DFT results

Q: What does DFT (r2SCAN) give for a (100)-oriented ZrTi₃V₂C₆ surface (C2/m, monoclinic) (13.7 Å film)?
A: The electronic DOS in a window of about ±0.2 eV centered on the Fermi energy is 0.387 states/eV per atom.

Q: What does vdW-DF-C09 give for a (110)-oriented Sr₃YZn₄ surface (P4/mmm, tetragonal) (10.6 Å film)?
A: The electronic DOS in a window of about ±0.2 eV centered on the Fermi energy is 0.800 states/eV per atom.

Q: What does r²SCAN+rVV10 give for the (10-10) surface of TaRh3 (P63/mmc) (9.5 Å film) (remark: doubtful)?
A: The electronic DOS in a window of about ±0.2 eV centered on the Fermi energy is 0.747 states/eV per atom.

Task: estimate the DFT (r2SCAN) result for Mg₅Rh₄Pd (P4/mmm, tetragonal).
Answer: electronic DOS in a window of about ±0.2 eV centered on the Fermi energy 0.416 states/eV per atom

Task: estimate the MS-PBEl result for a (101)-oriented YbPb surface (P4/mmm, tetragonal) (5.5 Å film) (remark: doubtful).
Answer: electronic DOS in a window of about ±0.2 eV centered on the Fermi energy 0.474 states/eV per atom

Q: What does rVV10 give for a sheet of NbSeTe (R3m, rhombohedral) (1 layer)?
A: The electronic DOS in a window of about ±0.2 eV centered on the Fermi energy is 1.077 states/eV per atom.

Task: estimate the DFT-PBEsol result for the (10-11) surface of Y2Pd4Sn (R-3m) (3.9 Å film).
Answer: electronic DOS in a window of about ±0.2 eV centered on the Fermi energy 0.565 states/eV per atom

Q: What does hybrid DFT (HSE06) give for SrPdSi3 (I4mm)?
A: The electronic DOS in a window of about ±0.2 eV centered on the Fermi energy is 0.290 states/eV per atom.

Task: estimate the DFT-PBEsol result for a (001)-oriented YIr₄Ga₆ surface (I-42m, tetragonal) (9.2 Å film).
Answer: electronic DOS in a window of about ±0.2 eV centered on the Fermi energy 0.524 states/eV per atom

Task: estimate the DFT (LDA) result for Pt₂AgZn₂ (P4/mbm, tetragonal).
Answer: electronic DOS in a window of about ±0.2 eV centered on the Fermi energy 0.265 states/eV per atom

Task: estimate the DFT-PBEsol result for Sc₂BiO (P4/nmm, tetragonal).
Answer: electronic DOS in a window of about ±0.2 eV centered on the Fermi energy 0.442 states/eV per atom, Hill shear modulus 35.76 GPa, Hill Young's modulus EH 95.40 GPa, c11 149.3 GPa, c12 126.8 GPa and c13 32.01 GPa

Task: estimate the DFT-PBEsol result for a (11-20)-oriented LaAuAs surface (P6₃/mmc, hexagonal) (6.6 Å film).
Answer: electronic DOS in a window of about ±0.2 eV centered on the Fermi energy 0.591 states/eV per atom

Task: estimate the DFT-PBEsol result for a (001)-oriented Co₄CuSe₈ surface (F-43m, cubic) (4.9 Å film).
Answer: electronic DOS in a window of about ±0.2 eV centered on the Fermi energy 0.809 states/eV per atom

Q: What does hybrid DFT (HSE06) give for the (100) surface of Ta2NbMo5 (I4/mmm) (9.0 Å film)?
A: The electronic DOS in a window of about ±0.2 eV centered on the Fermi energy is 0.614 states/eV per atom.

Task: estimate the optPBE-vdW result for a (001) film of Cu3V2O8 (about 12 Å thick).
Answer: electronic DOS in a window of about ±0.2 eV centered on the Fermi energy 0.358 states/eV per atom, spin polarization near the Fermi level -77.96 % and maximum site-projected spin moment 0.484 μB

Task: estimate the hybrid DFT (HSE06) result for LaRhNiGa2 (P4/nmm).
Answer: electronic DOS in a window of about ±0.2 eV centered on the Fermi energy 0.408 states/eV per atom